Simulation summary

We ran optB86b-vdW on a bilayer of GaSe-type Ga2SeTe (Se-Ga-Ga-Te from the bottom) on SnSe2 in AbC AccA stacking (sites lettered from the bottom, anions in capitals, strained to a common lattice) (remark: not checked against measurements; rough, as the gap is nearly or fully closed) and found that its potential step ΔV (upper minus lower vacuum) is 489.3 mV, its in-plane rigid-layer mode frequency is 14.0 cm^-1 and its rigid-layer breathing mode frequency is 25.5 cm^-1.
When a vertically stacked bilayer of ZrSSe over ZrS2 (ZrSSe ordered Se-Zr-S from below) in AbC AbC stacking (sites labeled bottom to top, uppercase for anions and lowercase for cations, strained to the same lattice parameter) is calculated with HSE06-D3(BJ) on r2SCAN+rVV10 geometries (remark: not checked against measurements), the potential step ΔV (upper minus lower vacuum) is 26.7 mV.